Computed values

Task: estimate the r2SCAN result for an O atom (bonded to 1 In, 1 Ga and 1 Zn; 2.29 Å from the defect) at interstitial H (charge -1; as a hydroxyl; nearest metals Ga at 2.4 Å, Ga at 2.5 Å, Zn at 2.5 Å, Ga at 2.8 Å and In at 2.8 Å) in a-InGaZnO4 model prepared by cooling at 3 K/ps (remark: not checked against measurements; a learned potential made the glass; the structure isn't a minimum in HSE06; metals trap two of the electrons, and in HSE06 such forms are almost never as stable as charge +1; includes a lasting rearrangement of the glass; without the cell's charged background, about 0.2 eV higher per unit of positive charge; with the core hole its sign may differ).
Answer: initial-state O 1s core-level binding energy shift relative to the O average in the defect-free film 0.24 eV and O 1s binding energy shift in the initial-state approximation, relative to the same atom without the defect 0.24 eV

Q: What does LAK on r²SCAN geometries give for 4H-SiC (P63mc) with As on 0.781% of the Si sites (3.8×10²⁰ cm⁻³) (periodic array of neutral dopants, site beside 4 C (quasi-cubic), at the undoped r2SCAN lattice, site symmetry 3m, no spin-orbit coupling) (remark: the same calculation in HSE06 missed its lab check; another form is close in energy, and other methods may prefer it)?
A: The theoretical bandgap shift upon doping, measured between the host-like band edges is -0.028 eV.

Task: estimate the PBEsol result for Mo30Si45N25 in the amorphous state (liquid-quenched) (remark: a learned potential made the glass).
Answer: gravimetric density 5.65 g/cm³

Q: What does r²SCAN on HSE06 geometries give for N on O's site next to a vacancy of Zn in wurtzite ZnO (space group P63mc) (charge 0, spin 1/2, about C1 symmetry, nucleus: Zn with 3 O at 1.96 to 1.99 Å and 1 N at 1.99 Å, 1.99 Å from the atom with the most spin) (remark: this charge is never the stable one)?
A: The net spin within the atom's Voronoi cell is 0.012 electrons.

Task: estimate the r2SCAN result for interstitial Al in Mo2C (space group Pbcn).
Answer: net Bader charge of aluminum 1.63 e, local magnetic moment on Al 0.0 μB, defect relaxation volume 14.3 Å³, d_min(Al-C) 2.26 Å and d_min(Al-Mo) 2.37 Å

Q: What does r2SCAN give for Zr-doped In2O3 (Ia-3, 6.25% of In sites substituted, 1.9×10²¹ cm⁻³) (periodic array of neutral dopants, site beside 6 O, at the undoped r2SCAN lattice, site symmetry 2) (remark: the same calculation in HSE06 missed its lab check; another form is close in energy, and other methods may prefer it)?
A: The spin-orbit-induced relative change in m*_opt of the undoped host at equivalent rigid-band electron doping is 0.0 %.

Q: What does r²SCAN+rVV10 give for the reaction SiMe(NMe2)3 → C7H20N3Si* + H* (by C-H scission; SiMe(NMe2)3 = tris(dimethylamino)(methyl)silane) on W (110), bare (1.13 nm² supercell) (remark: not checked against measurements)?
A: The reaction energy before product desorption, relative to the separated reactants, with the surface annealed is -2.82 eV.

Q: What does HSE06 give for Cd at the Si position in zinc-blende GeSi (remark: a charge may not be stable)?
A: The max. stable charge state q is 1 e and the lowest stable defect charge state is -2 e.

Task: estimate the harmonic transition-state theory on r²SCAN+rVV10//rev-vdW-DF2 result for the reaction SiH3SiH2SiH2* → SiH3SiH2* + SiH2* on Si-terminated NbSi2(10-12) (remark: the same calculation in rev-vdW-DF2 missed its lab check on barriers).
Answer: decadic logarithm of the forward rate coefficient in s⁻¹ at 200 °C 9.3, decadic logarithm of the forward rate coefficient in s⁻¹ at 300 °C 10.1, decadic logarithm of the forward rate coefficient in s⁻¹ at 400 °C 10.7 and log₁₀(k_−1/s⁻¹), reverse step, per site with θ = 1 for each reacting adsorbate, T = 300 °C 4.5

Task: estimate the r2SCAN result for Pt diffusing by the vacancy mechanism in MoSi2 (space group No. 139) (Si-site substitutional–vacancy pair, vacancy also on the Si site) (remark: not checked against measurements; an upper bound; activation energies built on it missed their lab check).
Answer: E_m in the (001) plane 1.06 eV, upper bound on the migration barrier for three-dimensional diffusion 2.98 eV and peak energy of the highest impurity–vacancy exchange step, measured from the most strongly bound impurity–vacancy pair 0.35 eV

Q: What does r2SCAN give for Nb (space group No. 229) (fully relaxed (123)[-1-11] shear deformation) (remark: the structure may change to another form before the highest stress)?
A: The strain normal to the shear plane at 2.4% shear strain is -1.7 %, the strain normal to the shear plane at 3.5% shear strain is -2.3 %, the strain normal to the shear plane at 5.2% shear strain is -2.2 %, the strain normal to the shear plane at 7% shear strain is -1.9 %, the strain normal to the shear plane at 10.5% shear strain is -1.6 % and the strain normal to the shear plane at 14% shear strain is -1.1 %.

Task: estimate the HSE06 on r²SCAN geometries result for an In atom (bonded to 6 O; 2.84 Å from the defect) at interstitial H (charge +1; as a hydroxyl; nearest metals Ga at 2.7 Å, In at 2.8 Å, In at 2.8 Å, In at 2.8 Å and Zn at 2.9 Å) in amorphous In-Ga-Zn oxide (In:Ga:Zn = 3:1:2) (remark: such values missed their lab check, which had only other elements; a learned potential made the glass; includes a lasting rearrangement of the glass).
Answer: ¹¹⁵In NQCC (C_Q) 172 MHz

Task: estimate the ωB97M-V with measured sublimation enthalpies result for the reaction Mo((CH3)3CN)2Cl2(g) + 2 SiH(CH3)3(g) → Mo(s) + 2 SiCl(CH3)3(g) + 2 CH3C(CH2)CH3(g) + 2 H2(g) + N2(g) (remark: this method missed its lab check).
Answer: 298 K reaction enthalpy -1.32 eV

Task: estimate the ωB97M-V//ωB97X-D3(BJ) result for gaseous Hf(MeCp)Me(OMe) (name: methoxo(methyl)(methylcyclopentadienyl)hafnium).
Answer: E(cation, optimized) − E(cation, neutral geometry) -0.17 eV

Task: estimate the PBE0-D3(BJ)/SMD//B3LYP-D4 with no outer waters result for the aqueous conversion of [In(C5H5N)(H2O)5]³⁺ (octahedral, singlet, ligand bound by 1 ring N) to [In(C5H5N)(H2O)6]³⁺ (pentagonal bipyramidal, singlet, ligand bound by 1 ring N) (balanced by liquid water; ligand, in any protonation state: pyridine) (remark: not checked against measurements).
Answer: standard Gibbs energy change at 25 °C 23.6 kJ/mol

Task: estimate the ωB97X-D3(BJ) result for the reactant complex of the gas-phase oxidative addition Ir(C2H4)Cp + HCl → IrH(C2H4)CpCl (singlet state).
Answer: entropy relative to the separated reactants at 298 K and 1 bar -137.7 J/(mol K) and sum of Hirshfeld charges on the atoms of the first reactant -0.21 e

Q: What does ωB97M-V//ωB97X-D3(BJ) give for MoBr(CO)4⁺ formation from gas-phase MoBr2(CO)4 (e⁻ + MoBr2(CO)4 → MoBr(CO)4⁺ + Br + 2e⁻) (remark: not checked against measurements; a ground state's spin is unsure)?
A: The reaction threshold energy from thermochemistry at 0 K is 10.56 eV.

Task: estimate the CCSD(T)//ωB97X-D3(BJ) result for the polar dissociation of an isolated BOI molecule to BI⁺ and O⁻ by electron impact (remark: not checked against measurements).
Answer: reaction threshold energy from thermochemistry at 0 K 16.23 eV

Task: estimate the PBE0-D3(BJ)//ωB97X-D3(BJ) result for the gas-phase dissociative electron attachment e⁻ + ReO3F → ReO3⁻ + F (remark: not checked against measurements).
Answer: reaction threshold energy from thermochemistry at 0 K 1.99 eV

Q: What does harmonic transition-state theory on r²SCAN+rVV10//rev-vdW-DF2 give for the reaction CCNH* → CCN* + H* on Ni/Si-terminated NiSi(111) (remark: the same calculation in rev-vdW-DF2 missed its lab check on barriers)?
A: The decadic logarithm of the forward rate coefficient in s⁻¹ at 200 °C is -0.5, the decadic logarithm of the forward rate coefficient in s⁻¹ at 300 °C is 2.0, the decadic logarithm of the forward rate coefficient in s⁻¹ at 400 °C is 3.7 and the log₁₀(k_−1/s⁻¹), reverse step, per site with θ = 1 for each reacting adsorbate, T = 300 °C is -0.8.

Q: What does DD-r²SCAN give for a Ge–H defect pair (Ge_Si–H_i) in beta-Si3N4 (global-minimum configuration found for each charge state) (remark: not checked against measurements)?
A: The relaxation volume in charge state +1 with the Fermi level at the valence band maximum is 5.8 Å³, the relaxation volume in charge state +1 with the Fermi level at the conduction band minimum is 8.1 Å³, the change in formation energy per unit tensile biaxial strain in the (001) plane for charge state +1 with the Fermi level at the valence band maximum is -170 meV/%, the dE_f/dε for uniaxial stress ∥ [100] (ε > 0 in tension, q = +1, E_F = E_VBM, min. over orientations) is -58 meV/% and the maximum strain derivative of the defect formation energy over orientations, uniaxial tension along [100], charge state +1, Fermi level at the VBM is -39 meV/%.

Task: estimate the PBEsol + Landauer transport result for manganese at the Σ3 (111) coherent twin boundary with a [1-10] tilt axis in fcc rhodium (substitutional solute on the Rh site, 1.33 atoms nm⁻²) (remark: the same calculation in r2SCAN missed its lab check on pure metals' clean boundaries; what a magnetic solute adds depends strongly on the functional; may not be converged).
Answer: spin-up channel area-specific resistance 0.193 fΩ m² and specific resistance for spin-down electrons 0.288 fΩ m²

Q: What does HSE06 + one-dimensional multiphonon theory give for the C self-interstitial in 4H-SiC (space group No. 186) (N↑ − N↓ equivalent to 1 μB at q = +1 and 2 μB at q = 0) (remark: the spin is unsure; other routes probably dominate; such values missed their lab check badly, and real capture can be far faster)?
A: The direct multiphonon-emission cross section for conduction-band electron capture at 300 K, q = +1 is 2.6e-18 cm², the direct multiphonon-emission cross section for conduction-band electron capture at 150 K, q = +1 is 3e-18 cm², the direct multiphonon-emission cross section for conduction-band electron capture at 450 K, q = +1 is 4.1e-18 cm², the C_n (300 K, direct multiphonon capture, defect charge q = +1 before capture) is 5.1e-11 cm³/s and the local Arrhenius activation energy of the electron-capture cross-section σ_n at about 300 K, trap charge +1 before capture is 0.01 eV.

Q: What does HSE06-D3(BJ)//r²SCAN+rVV10 with a CCSD(T) cluster correction give for the etch step (*O)2Si(CH3)2 + HCl(g) → (*O)2SiCl(CH3) + CH4(g) (HCl replacing CH3) on a-SiO2 with 4.1 Si-CH3 groups/nm² (at the silicon atom that originally has 1.64 and 1.65 Å Si-O bonds and 1.84 and 1.85 Å Si-C bonds, losing the 1.84 Å bond, 1.45 nm² per cell) (remark: not checked against measurements; may include the release of crowding strain; one patch of a glass that a learned potential made; one site of one small amorphous model)?
A: The relative energy of the separated products (separated reactants = 0) is -1.27 eV, the adsorbed product complex energy with respect to the isolated reactants is -1.51 eV and the desorption energy of the gas-phase product is 0.24 eV.

Task: estimate the HSE06 on r²SCAN geometries result for an In atom (bonded to 5 O; 2.91 Å from the defect) at interstitial H (charge +1; as a hydroxyl; nearest metals Ga at 2.5 Å, In at 2.7 Å, Zn at 2.7 Å, In at 2.9 Å and Ga at 2.9 Å) in a-InGaZnO (In:Ga:Zn = 1:2:1) (remark: such values missed their lab check, which had only other elements; a learned potential made the glass).
Answer: ¹¹⁵In NQCC (C_Q) 180 MHz

Q: What does RPBE give for Si on Ca's site paired with one Ca vacancy in CaSi2 (space group R-3m) (remark: the same calculation in r2SCAN missed its lab check on diffusion in compounds)?
A: The E_f,eff (300 °C, stoichiometric composition) is 2.29 eV.

Q: What does transition-state theory on r²SCAN+rVV10 give for the reaction O-H* + Hf(OtBu)4 → O-Hf(OtBu)3* + tBuOH (Hf(OtBu)4 = tetrakis(tert-butoxo)hafnium) at a full inhibitor layer of acetylacetone (enol) (bound by Hacac + OH* → C5H7O2* + H2O; 3.3 per nm²), less one molecule per cell, on amorphous HfO2 with 6.7 OH/nm² (1.19 nm² supercell, gas pressure 10 Pa) (remark: not checked against measurements; a surface atom is drawn up, over an unknown barrier; an unconfirmed saddle; crowded by its periodic images; one patch of a glass that a learned potential made; with estimated vibrations)?
A: The Arrhenius activation energy of the surface reaction starting from the adsorbed state at 250 °C is 1.90 eV, the log10 of the attempt frequency for reaction from the adsorbed state in s⁻¹ at 250 °C is 8.8 and the common logarithm of the forward reaction rate coefficient (per second, from the adsorbed state) at 250 °C is -9.5.

Q: What does a collision-limit estimate on PBE0-D3(BJ) with Lindemann falloff give for the gas-phase reaction Mo((CH3)3CN)2(N(CH3)2)2 → Mo((CH3)3CN)2(N(CH3)2) + N(CH3)2 (remark: not checked against measurements)?
A: The log10 of the upper limit to the rate constant in s⁻¹ at 300 °C in 100 Pa of N2 is -7.2.

Q: What does LAK on r²SCAN geometries give for an O atom (neighbours Zn at 1.93 Å (which has 3 O), In at 2.18 Å (5 O), In at 2.22 Å (5 O), In at 2.24 Å (5 O); 2.61 Å from the defect) at an O vacancy (charge +1; the missing O was bonded to 2 In and 2 Zn; nearest metals Zn at 2.0 Å, Zn at 2.0 Å, In at 2.5 Å, In at 2.7 Å and Zn at 2.8 Å) in amorphous In-Ga-Zn oxide (In:Ga:Zn = 5:1:3) (remark: not checked against measurements; a learned potential made the glass; it may ionize in a larger cell; this form is never the stable one in HSE06)?
A: The contact hyperfine parameter for O-17 is -48.1 MHz, the ¹⁷O hyperfine tensor eigenvalue closest to zero is -41.4 MHz, the intermediate-magnitude ¹⁷O A-tensor principal component is -41.4 MHz and the largest-magnitude principal value of the ¹⁷O hyperfine tensor is -61.5 MHz.

Q: What does r2SCAN give for (111) cleavage with Ti replacing Cu atoms at the fracture plane in Cu (space group No. 225) (Ti areal density 4.52 nm⁻², i.e. 1 per 4 in-plane primitive cells, uncharged cell, interlayer spacing 2.06 Å at the cut) (remark: not checked against measurements)?
A: The relaxed work of separation W_sep (both surfaces combined) is 3.05 J/m².

Task: estimate the LAK on r²SCAN geometries result for an O atom (neighbours Zn at 1.86 Å (which has 3 O), Zn at 1.90 Å (4 O), Zn at 1.91 Å (4 O); 2.55 Å from the defect) at interstitial H (charge 0; as H on metal; nearest metals Zn at 1.7 Å, Zn at 2.8 Å, Ga at 3.2 Å, Ga at 3.3 Å and Ga at 3.4 Å) in a-Ga-Zn-O (cation ratio Ga:Zn = 2:1) (remark: a learned potential made the glass; this form is never the stable one in HSE06).
Answer: s contribution to the local spin moment in the PAW sphere 0.005 electrons and p-orbital spin population in the atom's PAW sphere 0.189 electrons

Task: estimate the ωB97M-V//ωB97X-D3(BJ) result for gaseous WF2Cl2⁻ (anion of: dichlorodifluorotungsten).
Answer: spin degeneracy of the electronic ground state 2